Compound, Symmetry, Functional, Volume [Å³/atom]
Cs2Fe4SbP3, Amm2, PBEsol, 21.3
Al2B2P3As, "P3m1, No. 156", PET-MAD-S 1.6 (machine-learned potential), 16.4
Ba2SrB2O6, "C2/m, No. 12", SevenNet-l3i5+D3(BJ) (machine-learned potential), 14.9
Ta4CoNiAl6, "P2/m, No. 10", r²SCAN, 14.6
Mn2AsSb, "P-6m2, No. 187", MACE-MPA-0 (machine-learned potential), 18.2
Zn3Hg2Se2Te3, "Imm2, No. 44", PBEsol, 27.9
HfTa2WC4, "Cm, No. 8", HSE06, 11.1
Au3TaSe2S2, "Cmm2, No. 35", PET-OMat-S (machine-learned potential), 28.5